{"compound": "Ni3Sn4 on InGaP2(110)", "method": "r²SCAN with HSE06 band edges", "remark": "this method failed its lab check", "Schottky barrier Φn [eV]": 0.98, "Schottky barrier Φp [eV]": 0.75}
{"compound": "NbC(100)/InGaZnO4(11-20)", "method": "r²SCAN+rVV10 with HSE06 band edges", "remark": "this method failed a lab check: a barrier's change between two metals on one substrate", "Schottky barrier Φn [eV]": 0.03, "Schottky barrier Φp [eV]": 2.96}
{"compound": "TiPdGe on 6H-SiC(000-1)", "method": "r²SCAN with HSE06 band edges", "remark": "this method failed its lab check", "Schottky barrier Φn [eV]": 0.36, "Schottky barrier Φp [eV]": 2.55}
{"compound": "HfRu on Ge(110)", "method": "r²SCAN with HSE06 band edges", "remark": "this method failed its lab check", "Schottky barrier Φn [eV]": 0.43, "Schottky barrier Φp [eV]": 0.22}
{"compound": "Zr substituting for Co at the CoSi2(001)/Si(001) interface with a half monolayer of Co", "system": "2D concentration of 1.69×10¹⁴ atoms per cm²", "method": "r2SCAN", "remark": "another sort of site lies lower; a lone dopant may differ; an idealized interface; this method failed its lab check", "n-type Schottky barrier height [eV]": 0.13, "Schottky barrier height to p-type material, φBp [eV]": 0.65}
{"compound": "Ge(110)–TaS2 interface", "method": "r²SCAN with HSE06 band edges", "remark": "this method failed its lab check", "Schottky barrier Φn [eV]": 0.34, "Schottky barrier Φp [eV]": 0.32}
{"compound": "Si(110)–TiAl interface", "method": "r²SCAN with HSE06 band edges", "remark": "this method failed its lab check", "Schottky barrier Φn [eV]": 0.28, "Schottky barrier Φp [eV]": 0.84}
{"compound": "a-Si0.8Hf0.2O2/1L WSe2 heterojunction", "method": "r²SCAN with hybrid band edges", "remark": "a learned potential made the glass; this method failed its lab check", "conduction band discontinuity (Si0.8Hf0.2O2 relative to WSe2) [eV]": 2.256, "valence band discontinuity (barrier for holes) [eV]": 4.937}
{"compound": "BaPd(010)/BiGaO3(100)", "method": "r²SCAN+rVV10 with HSE06 band edges", "remark": "this method failed a lab check: a barrier's change between two metals on one substrate", "Schottky barrier Φn [eV]": 0.56, "Schottky barrier Φp [eV]": 2.38}
{"compound": "VH2(111)/6H SiC(10-10)", "method": "r²SCAN+rVV10 with HSE06 band edges", "remark": "this method failed a lab check: a barrier's change between two metals on one substrate", "Schottky barrier Φn [eV]": 1.24, "Schottky barrier Φp [eV]": 1.68}
{"compound": "InAlAs2(001)–Cr3Si interface", "method": "r²SCAN with HSE06 band edges", "remark": "this method failed a lab check: a barrier's change between two contacts on one III–V crystal; this method failed a lab check: a barrier's change between two nitrides or other such compounds on Si or Ge", "Schottky barrier Φn [eV]": 0.57, "Schottky barrier Φp [eV]": 0.79}
{"compound": "Li(100)/MgCN2(01-12)", "method": "r²SCAN+rVV10 with HSE06 band edges", "remark": "this method failed a lab check: a barrier's change between two metals on one substrate", "Schottky barrier Φn [eV]": 1.41, "Schottky barrier Φp [eV]": 3.61}